Formula & System & Method & Remark & Result \\
\hline
(0001)-oriented β-Si$_{3}$N$_{4}$ with 6.0 NH$_{2}$ and 6.0 NH surface species per nm² & band of the N-H stretch of NH bonded to Mo and N (mixed with the antisymmetric N-H stretch of hydrogen-bonded NH2 bonded to N; one mode per cell) at the reacting site after the step N-MoF5* + N2H4 → N-MoF4(NHNH2)* + HF (earlier: MoF6 binds at N-H and loses F as HF; one surface proton had also moved), computational cell 1.5 nm² in area & DFT (PBEsol) & not checked against measurements; the product may have lower forms; rough, from few k-points & in-plane IR intensity per cell (x + y) 3.2 km/mol \\
amorphous SiO2 with 4.1 OH per nm² & band of the torsion of OH bonded to Si (mixed with the motion of the slab's own bonds; one mode per cell) at the reacting site after the step O-H* + SiMe3Cl → O-SiMe3* + HCl, 1.5 nm² cell & r2SCAN+rVV10 & not checked against measurements; one small patch, and a learned potential made the glass; the product may have lower forms; less sure, as it couples to atoms that were held & I$_{IR}$ per cell (E ⊥ surface) 0.0 km/mol \\
Si(001)-(2×1):H surface & band of the bend of SiH bonded to three Si (4 modes per cell) at the reacting site after the step H* + H* → H2(g) (with one atom from each of two neighbouring top atoms that aren't dimerised (SiH-H and SiH-H); each site atom also has an outer H), computational cell 2.4 nm² in area & DFT (PBEsol) & not checked against measurements; the product may have lower forms & I$_{IR}$ per cell (E ⊥ surface) 0.3 km/mol \\
hydroxylated alpha-Al$_{2}$O$_{3}$ (0001) carrying 15.3 × 10¹⁴ bridging OH/cm² & band of the bend of OH bonded to two Al (the highest in wavenumber of 3 such; 4 modes per cell) at the reacting site after the step O-H* + MoF6 → O-MoF5* + HF, computational cell 1.4 nm² in area & DFT (PBEsol) & not checked against measurements; the product may have lower forms; rough, from few k-points & in-plane IR intensity per cell (x + y) 660 km/mol \\
4H-SiC(0001) surface with each topmost Si atom terminated by one H & band of the Si-H stretch of SiH bonded to three C (3 modes per cell) at the reacting site after the step Si-H* + SiMe3(NMe2) → Si-SiMe3* + HNMe2, computational cell 1.0 nm² in area & rev-vdW-DF2 & not checked against measurements; the product may have lower forms & I$_{IR}$ per cell (E ⊥ surface) 13 km/mol \\
bare Ru(0001) & band of the B-Cl stretch of Cl bonded to B and Ru (mixed with the Ru-B stretch of B bonded to two Cl and three Ru; one mode per cell) at the reacting site after the step BCl3 → BCl2* + Cl*, 1.0 nm² cell & rev-vdW-DF2 & not checked against measurements; the product may have lower forms & I$_{IR}$ per cell (E ⊥ surface) 27 km/mol \\
H/Ge(110) (H-capped everywhere but the reacting site) & band of the rock of AsH2 bonded to Ge (mixed with the wag of AsH2 bonded to Ge; one mode per cell) at the reacting site after the step AsH3(g) → AsH2* + H* (at two bonded surface atoms (bare Ge and bare Ge)), computational cell 1.4 nm² in area & r2SCAN+rVV10 & not checked against measurements; this method's intensities are noisy on Si and Ge, and weak ones by twofold or more; the product may have lower forms & I$_{IR}$ per cell (E ⊥ surface) 0.1 km/mol \\